Computed values

We ran PET-MAD-S 1.6 (machine-learned potential) on As₄Ga₂Sr₃ (space group C2/c) and found that its Γ-point frequency of the computational cell's topmost phonon branch is 240.5 1/cm.

We ran PET-OMat-S (machine-learned potential) on BaCu₂S₄V (space group I222) and found that its Γ-point frequency of the computational cell's topmost phonon branch is 391.8 1/cm.